Simulation summary

r²SCAN run on Ca1 Ge3 Zn4 (space group P4/mmm, No. 123), neutral Ca monovacancy, 32-atom cell finished: mean radial displacement of the defect's first coordination shell (positive outward) = -0.042 Å, maximum host-atom displacement Δr_max = 0.083 Å